baddeleyite (ZrO$_{2}$), nearest-neighbor $\mathrm{Y_{Zr}}$–$\mathrm{Ta_{Zr}}$ pair, charge -1, spin 1/2, about C1 symmetry, nucleus: Zr with 7 O at 2.05 to 2.28 Å, 3.43 Å from the atom with the most spin / HSE06 (remark: not checked against measurements) / C$_{Q}$(⁹¹Zr): -23.6 MHz / quadrupolar asymmetry parameter η$_{Q}$: 0.10
HfZrO4 [Pc], F on O's site next to N on O's site, polar orthorhombic phase, Hf and Zr in alternate (001) planes, charge -1, spin 1/2, on the O site with 1 Hf and 2 Zr at a mean 2.11 Å and the O site with 2 Hf and 2 Zr at a mean 2.19 Å, about C1 symmetry, nucleus: Zr with 7 O at 2.08 to 2.21 Å, 3.31 Å from the atom with the most spin / PBEsol on HSE06 geometries (remark: not checked against measurements) / C$_{Q}$(⁹¹Zr): 13.6 MHz